Calculated properties

We ran PBEsol on ZnPtTaLi [No. 216] and found that its incompressibility is 176 GPa.

When BaMgB2O5 [C2] is calculated with HSE12s, the incompressibility is 58 GPa.

When ZrRuTe [F-43m] is calculated with PET-OMat-S (machine-learned potential), the incompressibility is 119 GPa.

We ran PET-MAD-S 1.6 (machine-learned potential) on Mg4ZrAg [P4/mmm] and found that its incompressibility is 51 GPa.

We ran PBEsol on NbTaGe2Si2 [No. 38] and found that its incompressibility is 173 GPa.

We ran PET-OMat-S (machine-learned potential) on Al2GaBN4 [No. 160] and found that its incompressibility is 207 GPa.

When Zn3La3Si2Ge [No. 155] is calculated with HSE06, the incompressibility is 78 GPa.

When SrSn2SbAs [C2/m] is calculated with PET-OMAD-S (machine-learned potential), the incompressibility is 39 GPa.

We ran r2SCAN on cristobalite-type PNO [No. 24] and found that its incompressibility is 58 GPa. Experimentally, PNO (cristobalite-type, I-42d) has a bulk modulus of 59.8 GPa (single crystal, 298 K, fourth-order Birch-Murnaghan fit to 55 GPa, single-crystal X-ray diffraction).

We ran PET-OMat-S (machine-learned potential) on Co3NbSi4 [No. 146] and found that its incompressibility is 164 GPa.

When NbV3Hf2N6 [No. 187] is calculated with PET-OMAD-S (machine-learned potential), the incompressibility is 285 GPa.

When Ni4ScHfSi4 [No. 65] is calculated with PBEsol, the incompressibility is 174 GPa.

When Ga2ZnSe2 [No. 166] is calculated with r2SCAN, the incompressibility is 18 GPa.

When WHfK2O6 [No. 225] is calculated with PBEsol, the incompressibility is 188 GPa.

We ran PBEsol on HgAg2SiS3Te [No. 8] and found that its incompressibility is 49 GPa.

When Hf5Zr3S4 [Cm] is calculated with PBEsol, the incompressibility is 139 GPa.

We ran PBEsol on Ti2Hg3Cs2S8 [No. 2] and found that its incompressibility is 17 GPa.

We ran EAM (force field) on AlAg4 [No. 71] and found that its incompressibility is 97 GPa.

We ran PBEsol on Au4Pd6EuLa [No. 71] and found that its incompressibility is 138 GPa.

When ZnIr2Hf [No. 123] is calculated with PET-MAD-S 1.6 (machine-learned potential), the incompressibility is 219 GPa.

When AlGaIn2Sb4 [No. 121] is calculated with PET-MAD-S 1.6 (machine-learned potential), the incompressibility is 45 GPa.

We ran PBEsol on Sn2Y2Cu2As3P [Cm] and found that its incompressibility is 73 GPa.

We ran HSE06+D3(BJ) on CdCaF2Cl2 [No. 10] (remark: doubtful: this method may have relaxed the cell to another structure than the given one) and found that its incompressibility is 23 GPa.

We ran PBEsol on Sc4As3S [No. 65] and found that its incompressibility is 96 GPa.

We ran PBEsol on NiNb [No. 123] and found that its incompressibility is 210 GPa.

When GaCsAsH [No. 156] is calculated with PBEsol, the incompressibility is 34 GPa.

When NbCoGe [P4/nmm] is calculated with PBEsol, the incompressibility is 212 GPa.

We ran PBEsol on Sn2CdPbTeSe3 [No. 47] and found that its incompressibility is 56 GPa.

When Zn3Ni2Co [No. 123] is calculated with PET-OMat-S (machine-learned potential), the incompressibility is 151 GPa.

When In3GaSeS3 [Pm] is calculated with HISS+SOC, the incompressibility is 21 GPa.

We ran PBEsol on CuNiTe [No. 216] and found that its incompressibility is 120 GPa.

We ran PBEsol on Ga3In3Sc2N8 [No. 156] and found that its incompressibility is 153 GPa.